Simulation summary

compound & space group & case & theory & remark & result \\
\hline
ordered Ge0.2Si0.8 & Cm, No. 8 & neutral silicon vacancy (site 7 of 8), 30-atom cell & BLYP & doubtful & net magnetic moment of the simulation cell (spin only) 0.471 μB; largest local magnetic moment (spin contribution) 0.102 μB \\
RbKBrI & P4/mmm, No. 123 & neutral iodine vacancy, 32-atom cell & PBE0 & - & net magnetic moment of the simulation cell (spin only) 1 μB; largest local magnetic moment (spin contribution) 0.008 μB \\
Na3ScCl6 & P21/c & Zr substituting for Sc, 1 in 4 & r2SCAN & - & net magnetic moment of the simulation cell (spin only) 1 μB; largest local magnetic moment (spin contribution) 0.567 μB \\
cubic CdSe & F-43m, No. 216 & neutral cadmium vacancy, 32-atom cell & PBE & doubtful: the moment doesn't fit the electron count, so bands are partly filled on this k-mesh & net magnetic moment of the simulation cell (spin only) 0.723 μB; largest local magnetic moment (spin contribution) 0.047 μB \\
ordered Ge0.0625Si0.9375 & Cm, No. 8 & neutral silicon vacancy (site 7 of 15), 48-atom cell & PW91 & doubtful: the moment doesn't fit the electron count, so bands are partly filled on this k-mesh & net magnetic moment of the simulation cell (spin only) 1 μB; largest local magnetic moment (spin contribution) 0.182 μB \\
Sr2SeS & P4/nmm & Sb substituting for Se (site 2 of 2), 25% Sb & PBE & doubtful & net magnetic moment of the simulation cell (spin only) 0.299 μB; largest local magnetic moment (spin contribution) 0.080 μB \\
ordered Hf0.25Zr0.75O2 & P-4m2, No. 115 & lanthanum at the zirconium position (site 1 of 2), 16.7% La & HSE06 & doubtful & net magnetic moment of the simulation cell (spin only) 0.000 μB; largest local magnetic moment (spin contribution) 0.000 μB \\
As2Si3O9 & P6_3/m, No. 176 & neutral arsenic vacancy, 28-atom cell & PBE+D3(BJ) & - & net magnetic moment of the simulation cell (spin only) 3.001 μB; largest local magnetic moment (spin contribution) 0.741 μB \\
Sc2ZnS4 & Fd-3m, No. 227 & neutral scandium vacancy, 28-atom cell & PBE & doubtful: the moment doesn't fit the electron count, so bands are partly filled on this k-mesh & net magnetic moment of the simulation cell (spin only) 2.005 μB; largest local magnetic moment (spin contribution) 0.255 μB \\
Lu3GaO6 & R-3, No. 148 & neutral gallium vacancy (site 2 of 2), 40-atom cell & PBE & - & net magnetic moment of the simulation cell (spin only) 3 μB; largest local magnetic moment (spin contribution) 0.221 μB \\
GaAlO3 & Cc & N substituting for O (next to 1 Al and 2 Ga), 1 in 24 & PBEsol & - & net magnetic moment of the simulation cell (spin only) 1 μB; largest local magnetic moment (spin contribution) 0.568 μB \\
Li2NiW2O8 & P-1, No. 2 & neutral tungsten vacancy, 26-atom cell & revPBE & - & net magnetic moment of the simulation cell (spin only) 4 μB; largest local magnetic moment (spin contribution) 0.933 μB \\
GeSi2N4 & P2_1/m, No. 11 & gallium at the silicon position (site 2 of 2), 1 in 8 & PBEsol & doubtful & net magnetic moment of the simulation cell (spin only) 0.002 μB; largest local magnetic moment (spin contribution) 0.000 μB \\
layered Li2MnO3 & - & neutral lithium vacancy (site 1 of 3), 36-atom cell & WC & doubtful & net magnetic moment of the simulation cell (spin only) 0.001 μB; largest local magnetic moment (spin contribution) 2.494 μB \\
ordered InSb0.25As0.75 & P-43m, No. 215 & tin at the antimony position, 1 in 4 & PBE & doubtful & net magnetic moment of the simulation cell (spin only) 0.473 μB; largest local magnetic moment (spin contribution) 0.056 μB \\
ordered W0.5Mo0.5S2 & - & indium at the molybdenum position in a sheet, under +1% of biaxial strain in its plane, 16.7% In & PBE & doubtful & net magnetic moment of the simulation cell (spin only) 1 μB \\
K2PtCl4 & P4/mmm, No. 123 & antimony at the platinum position, 25% Sb & r2SCAN & doubtful & net magnetic moment of the simulation cell (spin only) 1 μB; largest local magnetic moment (spin contribution) 0.673 μB \\
Ba2TiPbO6 & P4mm, No. 99 & neutral barium vacancy, 30-atom cell & vdW-DF-C09 & doubtful: the moment doesn't fit the electron count, so bands are partly filled on this k-mesh & net magnetic moment of the simulation cell (spin only) 1.096 μB; largest local magnetic moment (spin contribution) 0.478 μB \\
ordered ZrS1.5Se0.5 & P-3m1, No. 164 & neutral sulfur vacancy (site 2 of 3), 36-atom cell & PBE+D3(BJ) & doubtful: the moment doesn't fit the electron count, so bands are partly filled on this k-mesh & net magnetic moment of the simulation cell (spin only) 1.492 μB; largest local magnetic moment (spin contribution) 0.278 μB \\
SiC3 & R3m, No. 160 & neutral carbon vacancy (next to 3 C and 1 Si), under -0.75% of biaxial strain in the (0001) plane ({111} on the underlying cubic axes), 28-atom cell & PBEsol & doubtful: the moment doesn't fit the electron count, so bands are partly filled on this k-mesh & net magnetic moment of the simulation cell (spin only) 0.679 μB; largest local magnetic moment (spin contribution) 0.044 μB \\
ordered Cr2S1.5Se1.5 & R3, No. 146 & neutral chromium vacancy (site 2 of 4), 30-atom cell & PBEsol & doubtful: the moment doesn't fit the electron count, so bands are partly filled on this k-mesh & net magnetic moment of the simulation cell (spin only) 1.177 μB; largest local magnetic moment (spin contribution) 2.581 μB \\
AlPS2Se2 & P-4, No. 81 & neutral phosphorus vacancy, 24-atom cell & PBEsol+D3 & doubtful & net magnetic moment of the simulation cell (spin only) 0.450 μB; largest local magnetic moment (spin contribution) 0.040 μB \\
CoAl2O4 spinel & - & neutral aluminum-on-cobalt antisite, 28-atom cell & AM05 & doubtful: the moment doesn't fit the electron count, so bands are partly filled on this k-mesh & net magnetic moment of the simulation cell (spin only) 2.769 μB; largest local magnetic moment (spin contribution) 2.086 μB \\
Ge3Si3N8 & C2 & In substituting for Si (site 2 of 2), 1 in 6 & PBE & - & net magnetic moment of the simulation cell (spin only) 1 μB; largest local magnetic moment (spin contribution) 0.165 μB \\
In5Al2As7 & Cm, No. 8 & neutral arsenic vacancy (site 2 of 7), 42-atom cell & MS2 & doubtful: the moment doesn't fit the electron count, so bands are partly filled on this k-mesh & net magnetic moment of the simulation cell (spin only) 0.543 μB; largest local magnetic moment (spin contribution) 0.057 μB \\
Bi2TeI & R-3m, No. 166 & bromine at the tellurium position, 12.5% Br & optB88-vdW & doubtful & net magnetic moment of the simulation cell (spin only) 0.000 μB; largest local magnetic moment (spin contribution) 0.000 μB \\
AlVO4 & P6_3mc, No. 186 & lead at the aluminum position, 1 in 6 & PBE & - & net magnetic moment of the simulation cell (spin only) 1 μB; largest local magnetic moment (spin contribution) 0.219 μB \\
SnSi2Ge3 & Cm & V substituting for Sn, 1 in 5 & PBEsol & - & net magnetic moment of the simulation cell (spin only) 1 μB; largest local magnetic moment (spin contribution) 1.133 μB \\
HfZrS2Se2 & P3m1, No. 156 & nitrogen at the sulfur position (next to 3 Hf), under +1% of biaxial strain in the (0001) plane, 1 in 8 & PBE & doubtful & net magnetic moment of the simulation cell (spin only) 0.153 μB; largest local magnetic moment (spin contribution) 0.041 μB \\
Ba2ZrSnO6 & P4/mmm, No. 123 & neutral oxygen vacancy (next to 2 Zr), 30-atom cell & PBE & doubtful: the moment doesn't fit the electron count, so bands are partly filled on this k-mesh & net magnetic moment of the simulation cell (spin only) 0.556 μB; largest local magnetic moment (spin contribution) 0.236 μB \\
BaTiO3 & Pm-3m, No. 221 & vanadium at the titanium position, 25% V & PBE+U & - & net magnetic moment of the simulation cell (spin only) 1 μB; largest local magnetic moment (spin contribution) 0.802 μB \\
Pb3ZrTi2O9 & P4mm, No. 99 & gold at the lead position (site 3 of 3), 1 in 6 & PBE & - & net magnetic moment of the simulation cell (spin only) 1 μB; largest local magnetic moment (spin contribution) 0.433 μB \\